Q: What does HSE06 give for the (0001) surface plane of Mg-Sc-Pd compound Mg₂ScPd₂ (space group No. 164) (11.0 Å film)?
A: The calculated band gap is 0.00 eV.

Q: What does HISS give for CdHg₄SSe₄ (space group No. 119)?
A: The calculated smallest direct gap is 0.544 eV.

Q: What does PBEsol give for Ta substituting for W in Nb4W2RuCu (space group R-3m) (1 in 8)?
A: The density of states within about 0.4 eV of the Fermi level is 0.609 states/eV per atom.

Task: estimate the WC result for Zr₃Sb₄ (zirconium antimonide) (space group No. 139).
Answer: density of states within about 0.4 eV of the Fermi level 0.552 states/eV per atom

Task: estimate the r2SCAN result for the (10-10) surface of Sc3FeGa3Sn2 (space group P-62m) (18.0 Å film).
Answer: work function 3.76 eV

Task: estimate the rVV10 result for a Pt-on-In substitution in NaCl-type InP (1 in 16).
Answer: density of states within about 0.4 eV of the Fermi level 0.458 states/eV per atom

Task: estimate the PET-MAD-S 1.6 (machine-learned potential) result for GeSeTe (space group No. 24).
Answer: volume 31.6 Å³/atom

Task: estimate the PBEsol+DMFT result for a Mo-on-Y substitution in β-Y₂Si₂O₇ (1 in 6).
Answer: largest lasting moment of a d shell in the paramagnet 2.832 μB and largest instantaneous moment of a d shell 2.979 μB